DFT results

an adatom of C on free-standing monolayer 2H-MoSe2 by hybrid DFT (HSE06) (remark: a further charge may be stable) -> q at EF = E_VBM + Eg/2 0.00 e, most positive stable charge state 1 e, most negative stable charge state 0.00 e